CdHg3Zn2O6 (space group P3m1), at 3 GPa; r²SCAN; relative change in volume ΔV/V_0: -2.988 %
Li2GeMoO6 (space group R-3), 4 GPa; r²SCAN; relative change in volume ΔV/V_0: -2.205 %
ordered Ba0.5Sr0.5Cd2As2 (space group P-3m1), 1 GPa; r²SCAN; relative change in volume ΔV/V_0: -1.848 %
TiCoNiSi6 (space group P3m1), 2.5 GPa; GGA-PBE; relative change in volume ΔV/V_0: -1.672 %
PtCoO2 (space group R-3m), at 1.5 GPa; GGA-PBEsol; relative change in volume ΔV/V_0: -0.562 %
Sr2PbTi3O9 (space group P4/mmm), at 4 GPa; r²SCAN; relative change in volume ΔV/V_0: -2.004 %
LiHTa2O6 (space group R3), 20 GPa; GGA-PBE; relative change in volume ΔV/V_0: -9.393 %
eta-Cu2In (space group P6_3/mmc), 2.5 GPa; r²SCAN; relative change in volume ΔV/V_0: -1.948 %